Simulation summary

Within MACE-MPA-0 (machine-learned potential), NaTaN₂ [No. 166] is found to have an atomic volume of 12.4 A^3/atom. Sc₂Te [No. 139] (+3% biaxial strain parallel to (001)) was studied in PET-OMat-S (machine-learned potential), where its ΔE vs. the undeformed cell equals 12.93 meV/atom and its mean in-plane stress σ_∥ (positive = tensile) equals 2.748 GPa.